Task: estimate the r²SCAN+U result for rhombohedral Co5O8 [R-3m].
Answer: largest atomic moment 2.36 μB, magnetisation 0.00 T and lead of parallel spins over the best other order -25 meV per magnetic atom